adsorbate-free rutile-type SnO2(110), ordered monolayer of the phosphonic acid C7H9O3P (R-PO(OH)2 → RPO3H* + H*, R = benzyl, H* on a surface anion), 3.11 molecules per nm², 2 per cell by rev-vdW-DF2 (remark: sensitive to the slab's thickness; a proton has passed between the heads, so the equation gives their average form) => ⟨N_bonds⟩ (molecule–surface) 1.5 per molecule, mean molecule–substrate oxygen–tin bond distance 2.09 Å
unmodified NiAl (110) surface, ordered monolayer of the alkyne C8H6 (R-C≡CH → RCC* + ½ H2, R = phenyl), 4.33 molecules per nm², 2 per cell by rev-vdW-DF2 => ⟨N_bonds⟩ (molecule–surface) 4.5 per molecule, mean molecule–substrate carbon–nickel bond distance 1.99 Å, mean molecule–substrate carbon–aluminum bond distance 2.25 Å
unmodified RuAl (110) surface, ordered monolayer of the thiol C2H6S (R-SH → RS* + ½ H2, R = ethyl), 3.19 molecules per nm², 2 per cell by rev-vdW-DF2 (remark: r2SCAN+rVV10's magnetism here may be an artefact) => ⟨N_bonds⟩ (molecule–surface) 2 per molecule, mean molecule–substrate sulfur–ruthenium bond distance 2.35 Å
unmodified RuO2 (110) surface, ordered monolayer of the phosphonic acid C6H7O3P (R-PO(OH)2 → RPO3H* + H*, R = phenyl, H* on a surface anion), 5.1 molecules per nm², 2 per cell by rev-vdW-DF2 (remark: r2SCAN+rVV10's magnetism here may be an artefact; not every molecule is bonded to the surface; protons moved, so the layer isn't quite the equation's product; without spin, though the layer may be magnetic) => ⟨N_bonds⟩ (molecule–surface) 1 per molecule, mean molecule–substrate oxygen–ruthenium bond distance 2.10 Å
hydroxyl-covered (0001) plane of α-phase Al2O3 with 15.3 × 10¹⁴ bridging OH groups per cm², ordered monolayer of the silanetriol C6H3F5O3Si (O-H* + R-Si(OH)3 → O-Si(OH)2R* + H2O, R = pentafluorophenyl), 3.41 molecules per nm², 2 per cell by rev-vdW-DF2 (remark: the silanes aren't cross-linked) => ⟨N_bonds⟩ (molecule–surface) 1 per molecule, mean molecule–substrate silicon–oxygen bond distance 1.63 Å
(0001)-oriented alpha-quartz SiO2 substrate with 9.7 geminal surface hydroxyls per nm², ordered monolayer of the aminosilane C11H19NSi (O-H* + R-SiMe2(NMe2) → O-SiMe2R* + HNMe2, R = benzyl), 3.25 molecules per nm², 2 per cell by rev-vdW-DF2 => ⟨N_bonds⟩ (molecule–surface) 1 per molecule, mean molecule–substrate silicon–oxygen bond distance 1.69 Å